Calculations on an O atom (neighbours In at 2.10 Å (which has 6 O), In at 2.11 Å (6 O), In at 2.23 Å (6 O), In at 2.32 Å (6 O)) in amorphous In2O3 (defect-free, quenched sample 5, 1 eV broadening, energy scale calibrated to ZnO's measured peak) with LAK with a full core hole on r²SCAN geometries (remark: such values missed their lab check; a learned potential made the glass) yield an O K-edge absorption threshold (taken at a cross-section of 0.25 Mb) of 531.38 eV, an absorption-weighted mean photon energy ⟨E⟩ at the O K edge from 528 to 548 eV of 538.36 eV, a location of the 1st of 2 maxima in the O K-edge absorption cross-section of 533.5 eV and an O K-edge XAS peak position (peak 2 of 2) of 538.7 eV.
With LAK with a full core hole on r²SCAN geometries, we obtain for an O atom (neighbours Zn at 1.91 Å (which has 4 O), Zn at 1.92 Å (4 O), Zn at 1.99 Å (5 O), Zn at 2.05 Å (4 O)) in amorphous Ga-Zn oxide (Ga:Zn = 1:5) (defect-free, quenched sample 6, 1 eV broadening, energy scale calibrated to ZnO's measured peak) (remark: such values missed their lab check; a learned potential made the glass) an O K-edge absorption threshold (taken at a cross-section of 0.25 Mb) of 531.87 eV, an absorption-weighted mean photon energy ⟨E⟩ at the O K edge from 528 to 548 eV of 538.99 eV, a location of the 1st of 5 maxima in the O K-edge absorption cross-section of 534.2 eV, an O K-edge XAS peak position (peak 2 of 5) of 537.5 eV, an O K-edge XAS peak energy E_peak (3rd of 5) of 540.4 eV and an O K-edge XAS peak position (4th of 5 peaks) of 543.4 eV.
Calculations on an O atom (neighbours Ga at 1.88 Å (which has 4 O), Zn at 1.97 Å (4 O), In at 2.05 Å (5 O); 2.72 Å from the defect) at an O vacancy (charge 0; the missing O was bonded to 1 In and 2 Ga; nearest metals Ga at 1.5 Å, In at 1.9 Å, Ga at 2.2 Å, Ga at 3.4 Å and Ga at 3.5 Å) in amorphous multicomponent oxide with In, Ga and Zn cations in a mole ratio of 3:2:1 (1 eV broadening, energy scale calibrated to ZnO's measured peak) with r²SCAN with a full core hole (remark: such values missed their lab check; a learned potential made the glass) yield an O K-edge absorption threshold (taken at a cross-section of 0.25 Mb) of 531.53 eV, an absorption-weighted mean photon energy ⟨E⟩ at the O K edge from 528 to 548 eV of 538.65 eV, a location of the 1st of 2 maxima in the O K-edge absorption cross-section of 534.0 eV and an O K-edge XAS peak position (peak 2 of 2) of 546.3 eV.
Calculations on an O atom (neighbours Ga at 1.89 Å (which has 4 O), Ga at 1.92 Å (4 O), Ga at 1.94 Å (4 O)) in amorphous In-Ga oxide (In:Ga = 1:5) (defect-free, quenched sample 4, 1 eV broadening, energy scale calibrated to ZnO's measured peak) with LAK with a full core hole on r²SCAN geometries (remark: such values missed their lab check; a learned potential made the glass) yield an O K-edge absorption threshold (taken at a cross-section of 0.25 Mb) of 533.19 eV, an absorption-weighted mean photon energy ⟨E⟩ at the O K edge from 528 to 548 eV of 538.72 eV, a location of the 1st of 3 maxima in the O K-edge absorption cross-section of 534.5 eV, an O K-edge XAS peak position (peak 2 of 3) of 538.8 eV and an O K-edge XAS peak energy E_peak (3rd of 3) of 546.9 eV.
With LAK with a full core hole on r²SCAN geometries, we obtain for an O atom (neighbours Ga at 1.91 Å (which has 5 O), Ga at 1.92 Å (4 O), Ga at 1.96 Å (4 O); 2.16 Å from the defect) at an O vacancy (charge +2; the missing O was bonded to 3 Ga; nearest metals Ga at 1.9 Å, Ga at 2.4 Å, Ga at 2.7 Å, Ga at 3.0 Å and Ga at 3.2 Å) in amorphous Ga2O3 (1 eV broadening, energy scale calibrated to ZnO's measured peak) (remark: such values missed their lab check; a learned potential made the glass) an O K-edge absorption threshold (taken at a cross-section of 0.25 Mb) of 532.73 eV, an absorption-weighted mean photon energy ⟨E⟩ at the O K edge from 528 to 548 eV of 538.45 eV, a location of the 1st of 3 maxima in the O K-edge absorption cross-section of 534.1 eV, an O K-edge XAS peak position (peak 2 of 3) of 537.5 eV and an O K-edge XAS peak energy E_peak (3rd of 3) of 541.7 eV.
Calculations on the mean spectrum of 8 random O atoms in amorphous multicomponent oxide with In, Ga and Zn cations in a mole ratio of 1:4:1 (defect-free, quenched sample 8, 1 eV broadening, energy scale calibrated to ZnO's measured peak) with r²SCAN with half a core hole (remark: such values missed their lab check; a learned potential made the glass) yield an O K-edge absorption threshold (taken at a cross-section of 0.25 Mb) of 532.65 eV, an absorption-weighted mean photon energy ⟨E⟩ at the O K edge from 528 to 548 eV of 539.17 eV, a location of the 1st of 2 maxima in the O K-edge absorption cross-section of 535.1 eV and an O K-edge XAS peak position (peak 2 of 2) of 538.6 eV.
With r²SCAN with half a core hole, we obtain for an O atom (neighbours Zn at 2.04 Å (which has 4 O), In at 2.06 Å (4 O), In at 2.13 Å (4 O); 1.87 Å from the defect) at an O vacancy (charge +2; the missing O was bonded to 4 In; nearest metals In at 2.1 Å, In at 2.2 Å, In at 2.4 Å, In at 2.8 Å and Zn at 3.0 Å) in amorphous InZnO_x (In/Zn = 1/2) (1 eV broadening, energy scale calibrated to ZnO's measured peak) (remark: such values missed their lab check; a learned potential made the glass; includes a lasting rearrangement of the glass) an O K-edge absorption threshold (taken at a cross-section of 0.25 Mb) of 530.88 eV, an absorption-weighted mean photon energy ⟨E⟩ at the O K edge from 528 to 548 eV of 538.32 eV, a location of the 1st of 2 maxima in the O K-edge absorption cross-section of 532.4 eV and an O K-edge XAS peak position (peak 2 of 2) of 537.3 eV.
With LAK with a full core hole on r²SCAN geometries, we obtain for an O atom (neighbours Zn at 2.16 Å (which has 4 O), In at 2.26 Å (6 O), In at 2.32 Å (6 O), In at 2.32 Å (6 O)) in amorphous InZnO_x (In/Zn = 2/1) (defect-free, quenched sample 6, 1 eV broadening, energy scale calibrated to ZnO's measured peak) (remark: such values missed their lab check; a learned potential made the glass) an O K-edge absorption threshold (taken at a cross-section of 0.25 Mb) of 531.06 eV, an absorption-weighted mean photon energy ⟨E⟩ at the O K edge from 528 to 548 eV of 537.75 eV, a location of the 1st of 4 maxima in the O K-edge absorption cross-section of 532.8 eV, an O K-edge XAS peak position (peak 2 of 4) of 537.1 eV, an O K-edge XAS peak energy E_peak (3rd of 4) of 545.3 eV and an O K-edge XAS peak position (4th of 4 peaks) of 547.2 eV.
With r²SCAN with a full core hole, we obtain for the O atom (of those within 4 Å) whose 1s level changes most at an O vacancy (charge 0) in amorphous InGaO_x (In/Ga = 3/1) (remark: such values missed their lab check; a learned potential made the glass; some sites may ionize in a larger cell; some sites aren't minima in HSE06; some sites include a lasting rearrangement of the glass) a photon energy at which the O K-edge absorption cross-section rises to 0.25 Mb (mean of 28 sites, 1 eV broadening, calibrated on the experimental ZnO peak) of 531.40 eV, a photon energy at which the O K-edge absorption cross-section rises to 0.25 Mb (lowest of 28 sites, 1 eV broadening, calibrated on the experimental ZnO peak) of 529.87 eV, a photon energy at which the O K-edge absorption cross-section rises to 0.25 Mb (highest of 28 sites, 1 eV broadening, calibrated on the experimental ZnO peak) of 532.19 eV, a 1σ width of the distribution of O K-edge absorption onset energies over 28 sites of 0.48 eV, an onset energy of oxygen K-shell absorption (0.25 Mb crossing, 1 eV spectral broadening, calibrated with the measured ZnO peak, average of the 10 atoms with bonds to 2 In and 1 Ga) of 531.46 eV and an onset energy of oxygen K-shell absorption (0.25 Mb crossing, 1 eV spectral broadening, calibrated with the measured ZnO peak, average of the 3 atoms with bonds to 2 In and 2 Ga) of 531.65 eV.
With r²SCAN with half a core hole, we obtain for an O atom (neighbours Ga at 1.87 Å (which has 4 O), Zn at 1.92 Å (4 O), Zn at 1.97 Å (4 O), Zn at 2.06 Å (4 O)) in amorphous multicomponent oxide with In, Ga and Zn cations in a mole ratio of 1:2:1 (defect-free, quenched sample 7, 1 eV broadening, energy scale calibrated to ZnO's measured peak) (remark: such values missed their lab check; a learned potential made the glass) an O K-edge absorption threshold (taken at a cross-section of 0.25 Mb) of 533.04 eV, an absorption-weighted mean photon energy ⟨E⟩ at the O K edge from 528 to 548 eV of 538.93 eV, a location of the 1st of 2 maxima in the O K-edge absorption cross-section of 536.3 eV and an O K-edge XAS peak position (peak 2 of 2) of 538.2 eV.
With r²SCAN with a full core hole, we obtain for an O atom (neighbours Ga at 1.83 Å (which has 4 O), Ga at 1.95 Å (5 O), Zn at 2.14 Å (4 O), Zn at 2.37 Å (5 O); 2.97 Å from the defect) at an O vacancy (charge +2; the missing O was bonded to 2 Ga and 1 Zn; nearest metals Zn at 2.8 Å, Ga at 2.9 Å, Ga at 3.0 Å, Zn at 3.0 Å and Ga at 3.3 Å) in amorphous GaZnO_x (Ga/Zn = 1/2) (1 eV broadening, energy scale calibrated to ZnO's measured peak) (remark: such values missed their lab check; a learned potential made the glass; includes a lasting rearrangement of the glass) an O K-edge absorption threshold (taken at a cross-section of 0.25 Mb) of 532.35 eV, an absorption-weighted mean photon energy ⟨E⟩ at the O K edge from 528 to 548 eV of 538.49 eV, a location of the 1st of 3 maxima in the O K-edge absorption cross-section of 534.7 eV, an O K-edge XAS peak position (peak 2 of 3) of 541.8 eV and an O K-edge XAS peak energy E_peak (3rd of 3) of 544.0 eV.
Calculations on an O atom (neighbours Zn at 1.98 Å (which has 4 O), Zn at 2.10 Å (4 O), In at 2.20 Å (6 O), In at 2.31 Å (5 O)) in amorphous In-Zn oxide (In:Zn = 1:1) (defect-free, quenched sample 5, 1 eV broadening, energy scale calibrated to ZnO's measured peak) with LAK with a full core hole on r²SCAN geometries (remark: such values missed their lab check; a learned potential made the glass) yield an O K-edge absorption threshold (taken at a cross-section of 0.25 Mb) of 531.59 eV, an absorption-weighted mean photon energy ⟨E⟩ at the O K edge from 528 to 548 eV of 538.13 eV, a location of the 1st of 3 maxima in the O K-edge absorption cross-section of 533.4 eV, an O K-edge XAS peak position (peak 2 of 3) of 538.4 eV and an O K-edge XAS peak energy E_peak (3rd of 3) of 546.9 eV.
Calculations on the mean spectrum of 8 random O atoms in amorphous multicomponent oxide with In, Ga and Zn cations in a mole ratio of 1:1:2 (defect-free, quenched sample 7, 1 eV broadening, energy scale calibrated to ZnO's measured peak) with LAK with a full core hole on r²SCAN geometries (remark: such values missed their lab check; a learned potential made the glass) yield an O K-edge absorption threshold (taken at a cross-section of 0.25 Mb) of 531.95 eV, an absorption-weighted mean photon energy ⟨E⟩ at the O K edge from 528 to 548 eV of 538.64 eV, a location of the 1st of 2 maxima in the O K-edge absorption cross-section of 534.4 eV and an O K-edge XAS peak position (peak 2 of 2) of 537.8 eV.
Calculations on an O atom (neighbours Zn at 1.94 Å (which has 4 O), Zn at 1.95 Å (4 O), Zn at 2.09 Å (5 O), In at 2.15 Å (5 O)) in amorphous In-Zn oxide (In:Zn = 1:5) (defect-free, quenched sample 4, 1 eV broadening, energy scale calibrated to ZnO's measured peak) with LAK with a full core hole on r²SCAN geometries (remark: such values missed their lab check; a learned potential made the glass) yield an O K-edge absorption threshold (taken at a cross-section of 0.25 Mb) of 531.60 eV, an absorption-weighted mean photon energy ⟨E⟩ at the O K edge from 528 to 548 eV of 538.59 eV, a location of the 1st of 2 maxima in the O K-edge absorption cross-section of 534.3 eV and an O K-edge XAS peak position (peak 2 of 2) of 538.4 eV.
With r²SCAN with half a core hole, we obtain for an O atom (of a hydroxyl; neighbours Ga at 1.98 Å (which has 4 O), Zn at 2.05 Å (4 O), In at 2.23 Å (6 O); H at 1.023 Å; 1.02 Å from the defect) at interstitial H (charge +1; as a hydroxyl; nearest metals Zn at 2.4 Å, Ga at 2.5 Å, In at 2.6 Å, In at 2.8 Å and In at 2.9 Å) in amorphous multicomponent oxide with In, Ga and Zn cations in a mole ratio of 4:1:1 (1 eV broadening, energy scale calibrated to ZnO's measured peak) (remark: such values missed their lab check; a learned potential made the glass) an O K-edge absorption threshold (taken at a cross-section of 0.25 Mb) of 533.88 eV, an absorption-weighted mean photon energy ⟨E⟩ at the O K edge from 528 to 548 eV of 540.28 eV, a location of the 1st of 3 maxima in the O K-edge absorption cross-section of 536.2 eV, an O K-edge XAS peak position (peak 2 of 3) of 537.9 eV and an O K-edge XAS peak energy E_peak (3rd of 3) of 540.9 eV.
Calculations on an O atom (neighbours Ga at 1.81 Å (which has 4 O), Ga at 1.87 Å (4 O), In at 2.20 Å (6 O)) in amorphous InGaO_x (In/Ga = 1/2) (defect-free, quenched sample 6, 1 eV broadening, energy scale calibrated to ZnO's measured peak) with LAK with a full core hole on r²SCAN geometries (remark: such values missed their lab check; a learned potential made the glass) yield an O K-edge absorption threshold (taken at a cross-section of 0.25 Mb) of 532.45 eV, an absorption-weighted mean photon energy ⟨E⟩ at the O K edge from 528 to 548 eV of 538.29 eV, a location of the 1st of 3 maxima in the O K-edge absorption cross-section of 534.1 eV, an O K-edge XAS peak position (peak 2 of 3) of 535.9 eV and an O K-edge XAS peak energy E_peak (3rd of 3) of 538.8 eV.